First-principles data

Q: What does r2SCAN meta-GGA give for Cs4F3MnP (No. 129)?
A: The mass density is 4.53 g/cc, the signed distance to the hull of all other phases (positive above) is 5 meV/atom and the cohesion energy is 3.45 eV/atom.

Q: What does r2SCAN meta-GGA give for AgF4MoO2 (No. 2)?
A: The mass density is 4.43 g/cc, the signed distance to the hull of all other phases (positive above) is 10 meV/atom and the cohesion energy is 4.24 eV/atom.

Task: estimate the r2SCAN meta-GGA result for Au3Ga8Y3 (No. 71).
Answer: mass density 8.99 g/cc, signed distance to the hull of all other phases (positive above) 42 meV/atom, cohesion energy 3.84 eV/atom and N(E_F) 0.25 per eV per atom

Q: What does r2SCAN meta-GGA give for Be5Mn (No. 216)?
A: The mass density is 3.14 g/cc, the signed distance to the hull of all other phases (positive above) is 63 meV/atom, the cohesion energy is 3.77 eV/atom and the N(E_F) is 0.18 per eV per atom.

Task: estimate the r2SCAN meta-GGA result for boron trioxide (No. 19).
Answer: mass density 2.09 g/cc, signed distance to the hull of all other phases (positive above) 71 meV/atom and cohesion energy 6.65 eV/atom
As measured, B2O3 (amorphous) has a density of 1812 kg/m³ (298 K). As measured, B2O3 (phase not stated) has a cohesive energy of 3145.7 kJ/mol (298 K, enthalpy of atomisation at 298.15 K).

Q: What does r²SCAN+U give for CsF6Mn2 (No. 74)?
A: The mass density is 3.97 g/cc and the signed distance to the hull of all other phases (positive above) is -1 meV/atom.

Q: What does r²SCAN+rVV10 give for Mn2NiP (No. 129) (without spin polarization)?
A: The mass density is 8.05 g/cc, the cohesion energy is 3.81 eV/atom and the N(E_F) is 1.112 per eV per atom.

Task: estimate the r2SCAN meta-GGA result for KBiHfS4 (Pmm2).
Answer: mass density 4.53 g/cc and cohesion energy 4.35 eV/atom

Task: estimate the r2SCAN meta-GGA result for CaIn2Te4 (No. 97).
Answer: mass density 5.34 g/cc, signed distance to the hull of all other phases (positive above) 70 meV/atom and cohesion energy 3.08 eV/atom

Task: estimate the r²SCAN+rVV10 result for chromium oxide hydroxide (No. 62).
Answer: mass density 4.41 g/cc, signed distance to the hull of all other phases (positive above) -22 meV/atom and cohesion energy 4.92 eV/atom
In experiments on CrO(OH) (Pnma), the density is 4.286 g/cm³ (bracewellite, calculated from X-ray cell).

Q: What does r2SCAN meta-GGA give for C3Li3Nb2Sc2 (No. 164)?
A: The mass density is 3.37 g/cc, the cohesion energy is 5.32 eV/atom and the N(E_F) is 0.33 per eV per atom.

Task: estimate the r2SCAN meta-GGA result for MgCd (Pmma).
Answer: mass density 5.44 g/cc, signed distance to the hull of all other phases (positive above) -19 meV/atom, cohesion energy 1.50 eV/atom and N(E_F) 0.27 per eV per atom